[HSE06 at r2SCAN's lattice] 4H-SiC (space group P6_3mc), V_Si–S_C, 4H polytype, charge -1, C1 but nearly Cs symmetry, atom: the defect's S, with 3 Si as neighbours: Einstein wavenumber ν̃_E in the stiffest direction with the remaining atoms held fixed = 404 1/cm
[DFT-r2SCAN] hafnon (HfSiO4), Si_Hf–P_Si, charge +1, Cs symmetry, atom: the defect's P, with 4 O as neighbours (remark: the structure may be metastable in r2SCAN): Einstein wavenumber ν̃_E in the stiffest direction with the remaining atoms held fixed = 805 1/cm, ν̃_E (intermediate-stiffness axis, all other atoms fixed) = 776 1/cm, Einstein-oscillator wavenumber ν̃_E for one atom vibrating along its axis of smallest force constant in an otherwise rigid lattice = 658 1/cm
[PBEsol at r2SCAN's lattice] wurtzite ZnO (space group P63mc), Ag on Zn's site next to Na on Zn's site, charge -1, Cs symmetry, atom: the defect's Na, with 4 O as neighbours: Einstein wavenumber ν̃_E in the stiffest direction with the remaining atoms held fixed = 280 1/cm
[DFT-r2SCAN] w-AlN, Sc_Al–C_N, charge +3, C1 symmetry, atom: the defect's C, with 1 N, 2 Al and 1 Sc as neighbours: Einstein wavenumber ν̃_E in the stiffest direction with the remaining atoms held fixed = 902 1/cm, ν̃_E (intermediate-stiffness axis, all other atoms fixed) = 669 1/cm, Einstein-oscillator wavenumber ν̃_E for one atom vibrating along its axis of smallest force constant in an otherwise rigid lattice = 428 1/cm
[DFT-r2SCAN] zinc-blende InP (space group F-43m), N on P's site next to Si on In's site, charge +1, C3v symmetry, atom: the defect's Si, with 1 N and 3 P as neighbours: Einstein wavenumber ν̃_E in the stiffest direction with the remaining atoms held fixed = 417 1/cm, ν̃_E (intermediate-stiffness axis, all other atoms fixed) = 328 1/cm, Einstein-oscillator wavenumber ν̃_E for one atom vibrating along its axis of smallest force constant in an otherwise rigid lattice = 328 1/cm
[DFT-r2SCAN] orthorhombic HfO2 (space group Pca2_1), O_i, charge 0, at a 3-fold site of O, C1 symmetry, atom: the defect's O, with 1 O and 4 Hf as neighbours: Einstein wavenumber ν̃_E in the stiffest direction with the remaining atoms held fixed = 763 1/cm, ν̃_E (intermediate-stiffness axis, all other atoms fixed) = 509 1/cm, Einstein-oscillator wavenumber ν̃_E for one atom vibrating along its axis of smallest force constant in an otherwise rigid lattice = 306 1/cm
[DFT-r2SCAN] 2H-WSe2, P_Se–Cl_Se, 2H polytype, at the measured lattice, charge 0, C3v symmetry, atom: the defect's P, with 3 W as neighbours: Einstein wavenumber ν̃_E in the stiffest direction with the remaining atoms held fixed = 365 1/cm, ν̃_E (intermediate-stiffness axis, all other atoms fixed) = 332 1/cm, Einstein-oscillator wavenumber ν̃_E for one atom vibrating along its axis of smallest force constant in an otherwise rigid lattice = 327 1/cm
[DFT-r2SCAN] c-Si, Ni_i–S_Si, charge 0, Cs symmetry, atom: the defect's S, with 1 Ni and 3 Si as neighbours: Einstein wavenumber ν̃_E in the stiffest direction with the remaining atoms held fixed = 355 1/cm, ν̃_E (intermediate-stiffness axis, all other atoms fixed) = 227 1/cm, Einstein-oscillator wavenumber ν̃_E for one atom vibrating along its axis of smallest force constant in an otherwise rigid lattice = 204 1/cm, largest wavenumber from the one-atom partial Hessian (rest of the 64-site supercell frozen, one k-point) = 350 1/cm
[DFT-r2SCAN] β-Ga2O3, H_i–Li_Ga, charge 0, at a 4-fold site of Ga, C1 symmetry, atom: the defect's H, with 1 O as neighbours (remark: a nearby empty level may soften the modes too much): Einstein wavenumber ν̃_E in the stiffest direction with the remaining atoms held fixed = 3556 1/cm, ν̃_E (intermediate-stiffness axis, all other atoms fixed) = 816 1/cm, Einstein-oscillator wavenumber ν̃_E for one atom vibrating along its axis of smallest force constant in an otherwise rigid lattice = 689 1/cm
[DFT-r2SCAN] zinc-blende ZnSe (space group F-43m), Al on Zn's site next to a vacancy of Zn, charge -1, Cs symmetry, atom: the defect's Al, with 4 Se as neighbours: Einstein wavenumber ν̃_E in the stiffest direction with the remaining atoms held fixed = 350 1/cm, ν̃_E (intermediate-stiffness axis, all other atoms fixed) = 308 1/cm, Einstein-oscillator wavenumber ν̃_E for one atom vibrating along its axis of smallest force constant in an otherwise rigid lattice = 307 1/cm
[DFT-r2SCAN] wurtzite GaN, Mn_Ga–Li_Ga, charge -2, Cs symmetry, atom: the defect's Li, with 4 N as neighbours: Einstein wavenumber ν̃_E in the stiffest direction with the remaining atoms held fixed = 482 1/cm, ν̃_E (intermediate-stiffness axis, all other atoms fixed) = 468 1/cm, Einstein-oscillator wavenumber ν̃_E for one atom vibrating along its axis of smallest force constant in an otherwise rigid lattice = 416 1/cm
[DFT-r2SCAN] bixbyite In2O3 (space group Ia-3), Si on In's site next to interstitial O, charge +1, C1 symmetry, atom: the defect's O, with 1 O and 1 Si as neighbours: Einstein wavenumber ν̃_E in the stiffest direction with the remaining atoms held fixed = 751 1/cm, ν̃_E (intermediate-stiffness axis, all other atoms fixed) = 510 1/cm, Einstein-oscillator wavenumber ν̃_E for one atom vibrating along its axis of smallest force constant in an otherwise rigid lattice = 269 1/cm
[HSE06 at r2SCAN's lattice] orthorhombic Si2N2O (space group Cmc2_1), V_Si–F_O, charge -2, C1 symmetry, atom: the defect's F, with 1 Si as neighbours: Einstein wavenumber ν̃_E in the stiffest direction with the remaining atoms held fixed = 731 1/cm
[PBEsol at r2SCAN's lattice] cubic BN (space group F-43m), Si_B–S_N, charge 0, Cs symmetry, atom: the defect's Si, with 3 N, 1 B and 1 S as neighbours (remark: may depend on the cell's size and k-points): Einstein wavenumber ν̃_E in the stiffest direction with the remaining atoms held fixed = 686 1/cm
[DFT-r2SCAN] tetragonal GeO2, N_O–Ga_Ge, charge +4, C1 symmetry, atom: the defect's N, with 2 O as neighbours: Einstein wavenumber ν̃_E in the stiffest direction with the remaining atoms held fixed = 988 1/cm, ν̃_E (intermediate-stiffness axis, all other atoms fixed) = 949 1/cm, Einstein-oscillator wavenumber ν̃_E for one atom vibrating along its axis of smallest force constant in an otherwise rigid lattice = 427 1/cm
[DFT-r2SCAN] zinc-blende SiGe (space group F-43m), P on Ge's site next to P on Si's site, an ordered alloy, charge +1, C3v symmetry, atom: the defect's P nearest to Ge, with 3 Ge and 1 P as neighbours: Einstein wavenumber ν̃_E in the stiffest direction with the remaining atoms held fixed = 317 1/cm, ν̃_E (intermediate-stiffness axis, all other atoms fixed) = 317 1/cm, Einstein-oscillator wavenumber ν̃_E for one atom vibrating along its axis of smallest force constant in an otherwise rigid lattice = 211 1/cm